Computed values

formula & symmetry & case & functional & remark & result \\
\hline
Mg$_4$ZnS$_2$Te$_3$ & R3m & - & SCAN & - & hole mass (harmonic mean over directions) 0.392 m_e \\
In$_2$GeSiO$_7$ & Cm & -2% uniaxial strain along [100] & PBEsol & doubtful & hole mass (harmonic mean over directions) 2.041 m_e \\
SnGe3O7 & C2 & - & r2SCAN & - & hole mass (harmonic mean over directions) 1.890 m_e \\
Zn$_3$SeTe$_2$ & P6$_3$mc & - & PBE & - & hole mass (harmonic mean over directions) 0.198 m_e; shear modulus (Hill average) 23.00 GPa; Young's modulus (Hill average) 59.29 GPa; elastic constant C11 79.24 GPa; elastic constant C12 33.75 GPa \\
CsSbP$_2$O$_8$ & P$\bar{3}$ & -0.8% uniaxial strain along [0001] & r2SCAN & doubtful & hole mass (harmonic mean over directions) 2.376 m_e \\
Ga$_2$Al$_2$BP$_5$ & R3m & - & PBE & - & hole mass (harmonic mean over directions) 0.279 m_e \\
Sr$_2$OSe & R$\bar{3}$m & - & LDA & - & hole mass (harmonic mean over directions) 0.497 m_e \\
SnSi$_4$Ge$_5$ & I$\bar{4}$ & -1% uniaxial strain along [001] & GFN1-xTB (tight binding) & - & hole mass (harmonic mean over directions) 0.228 m_e; energy relative to the unstrained cell 0.537 meV/atom; uniaxial stress, positive in tension -0.712 GPa \\